Simulation summary

Task: estimate the ωB97M-V//ωB97X-D3(BJ) result for the gas-phase dissociative electron attachment e⁻ + Zr(OMe)3(OSiMe3) → Zr(OMe)2(OSiMe3) + OCH3⁻ (remark: not checked against measurements).
Answer: minimum energy thermochemically required for the reaction at 0 K 3.40 eV

Q: What does B2GP-PLYP-D3(BJ)//ωB97X-D3(BJ) give for the gas-phase dissociative ionization e⁻ + CoF(iPr-amd) → CoF + iPr-amd⁺ (rearranged) + 2 e⁻ (iPr-amd: N,N'-diisopropylacetamidinato) (remark: not checked against measurements; a ground state's spin is unsure)?
A: The minimum energy thermochemically required for the reaction at 0 K is 9.80 eV.

Q: What does B2GP-PLYP-D3(BJ)//ωB97X-D3(BJ) give for the gas-phase dissociative ionization e⁻ + MnCp(CO)(NH3) → Mn(CO)(NH3) + Cp⁺ + 2 e⁻ (remark: not checked against measurements; a ground state's spin is unsure; spin-contaminated)?
A: The minimum energy thermochemically required for the reaction at 0 K is 11.53 eV.

Task: estimate the r2SCAN-D4//ωB97X-D3(BJ) result for the gas-phase ion-pair formation e⁻ + ZrCl3(dmae) → ZrCl3⁻ + dmae⁺ (rearranged) + e⁻ (dmae: 2-dimethylaminoethoxo) (remark: not checked against measurements; a ground state's spin is unsure).
Answer: minimum energy thermochemically required for the reaction at 0 K 8.99 eV

Q: What does CCSD(T)//ωB97X-D3(BJ) give for the gas-phase ion-pair formation e⁻ + AsCl2(NHtBu) → AsCl2⁻ + NHtBu⁺ (rearranged) + e⁻ (remark: not checked against measurements; a ground state's spin is unsure)?
A: The minimum energy thermochemically required for the reaction at 0 K is 6.12 eV.

Task: estimate the r2SCAN-D4//ωB97X-D3(BJ) result for the gas-phase dissociative ionization e⁻ + CoCp(chd) → Co(chd) + Cp⁺ + 2 e⁻ (chd: 1,3-cyclohexadiene) (remark: not checked against measurements; the double hybrid and the other functionals disagree; a ground state's spin is unsure).
Answer: minimum energy thermochemically required for the reaction at 0 K 12.72 eV

Q: What does CCSD(T)//ωB97X-D3(BJ) give for the gas-phase dissociative ionization e⁻ + Sb(tBu)Cl2 → Sb(tBu)Cl⁺ + Cl + 2 e⁻ (remark: not checked against measurements)?
A: The minimum energy thermochemically required for the reaction at 0 K is 11.13 eV.

Q: What does r2SCAN-D4//ωB97X-D3(BJ) give for the gas-phase ion-pair formation e⁻ + Mo(CO)5(py) → Mo(CO)4(py)⁻ + CO⁺ + e⁻ (py: pyridine) (remark: not checked against measurements)?
A: The minimum energy thermochemically required for the reaction at 0 K is 14.04 eV.

Q: What does r2SCAN-D4//ωB97X-D3(BJ) give for the gas-phase dissociative electron attachment e⁻ + Ti(OMe)4(SMe2) → Ti(OMe)3(SMe2)⁻ (as loosely held pieces) + OCH3 (remark: not checked against measurements)?
A: The minimum energy thermochemically required for the reaction at 0 K is 4.10 eV.

Q: What does ωB97M-V//ωB97X-D3(BJ) give for the gas-phase dissociative ionization e⁻ + Cr(C6H6)(CO)3 → Cr(C6H6)(CO)2⁺ + CO + 2 e⁻ (remark: not checked against measurements; far from the other functionals; the double hybrid and the other functionals disagree)?
A: The minimum energy thermochemically required for the reaction at 0 K is 7.68 eV.

Task: estimate the ωB97M-V//ωB97X-D3(BJ) result for the gas-phase dissociative ionization e⁻ + YH(tBu)2 → YH(tBu) + tBu⁺ + 2 e⁻ (remark: not checked against measurements).
Answer: minimum energy thermochemically required for the reaction at 0 K 9.16 eV

Q: What does ωB97M-V//ωB97X-D3(BJ) give for the gas-phase ion-pair formation e⁻ + AlCl(NMe2) → AlCl⁻ + NMe2⁺ (rearranged) + e⁻ (remark: not checked against measurements)?
A: The minimum energy thermochemically required for the reaction at 0 K is 7.44 eV.

Q: What does r2SCAN-D4//ωB97X-D3(BJ) give for the gas-phase dissociative ionization e⁻ + As(OH)(OiPr)2 → As(OiPr)2⁺ + OH + 2 e⁻ (remark: not checked against measurements)?
A: The minimum energy thermochemically required for the reaction at 0 K is 10.31 eV.

Task: estimate the CCSD(T)//ωB97X-D3(BJ) result for the gas-phase dissociative ionization e⁻ + Mg(NEt2)(OH) → Mg(OH) + NEt2⁺ (rearranged) + 2 e⁻ (remark: not checked against measurements).
Answer: minimum energy thermochemically required for the reaction at 0 K 8.21 eV

Q: What does B2GP-PLYP-D3(BJ)//ωB97X-D3(BJ) give for the gas-phase dissociative ionization e⁻ + NbCl5(SMe2) → NbCl5⁺ + Me2S + 2 e⁻ (remark: not checked against measurements)?
A: The minimum energy thermochemically required for the reaction at 0 K is 11.14 eV.

Q: What does ωB97M-V//ωB97X-D3(BJ) give for the gas-phase dissociative electron attachment e⁻ + Mg(EtCp)(NH2) → Mg(NH2) + EtCp⁻ (remark: not checked against measurements)?
A: The minimum energy thermochemically required for the reaction at 0 K is 1.89 eV.

Task: estimate the CCSD(T)//ωB97X-D3(BJ) result for the gas-phase DEA reaction NbCl₅(OH₂) + e⁻ → NbCl₄(OH₂) + Cl⁻ (remark: not checked against measurements).
Answer: minimum energy thermochemically required for the reaction at 0 K -0.64 eV

Q: What does r2SCAN-D4//ωB97X-D3(BJ) give for the gas-phase dissociative electron attachment e⁻ + W(CO)5(NMe3) → W(CO)4(NMe3)⁻ + CO (remark: not checked against measurements)?
A: The minimum energy thermochemically required for the reaction at 0 K is 0.45 eV.

Task: estimate the CCSD(T)//ωB97X-D3(BJ) result for the gas-phase dissociative electron attachment e⁻ + Mg(NH2)(NHtBu) → Mg(NH2)⁻ + NHtBu (remark: not checked against measurements).
Answer: minimum energy thermochemically required for the reaction at 0 K 2.33 eV

Task: estimate the B2GP-PLYP-D3(BJ)//ωB97X-D3(BJ) result for the gas-phase dissociative electron attachment e⁻ + CrO2(OH)(OiPr) → CrO2(OiPr) + OH⁻ (remark: not checked against measurements; the double hybrid and the other functionals disagree; spin-contaminated).
Answer: minimum energy thermochemically required for the reaction at 0 K 4.41 eV

Q: What does ωB97M-V//ωB97X-D3(BJ) give for the gas-phase dissociative electron attachment e⁻ + SbCl2(OiPr) → SbCl(OiPr)⁻ + Cl (remark: not checked against measurements)?
A: The minimum energy thermochemically required for the reaction at 0 K is 2.00 eV.

Task: estimate the B2GP-PLYP-D3(BJ)//ωB97X-D3(BJ) result for the electron-induced fragmentation of a free MoCl₅(NiPr₂) molecule into MoCl₅ + NiPr₂⁺ + 2e⁻ with the ion in a rearranged structure (remark: not checked against measurements).
Answer: minimum energy thermochemically required for the reaction at 0 K 5.77 eV

Task: estimate the PBE0-D3(BJ)//ωB97X-D3(BJ) result for the gas-phase dissociative electron attachment e⁻ + GeCpMe3 → GeCpMe2⁻ + CH3 (remark: not checked against measurements).
Answer: minimum energy thermochemically required for the reaction at 0 K 1.65 eV

Task: estimate the CCSD(T)//ωB97X-D3(BJ) result for the gas-phase dissociative ionization e⁻ + In(MeCp)Me → InMe⁺ + MeCp + 2 e⁻ (remark: not checked against measurements).
Answer: minimum energy thermochemically required for the reaction at 0 K 8.55 eV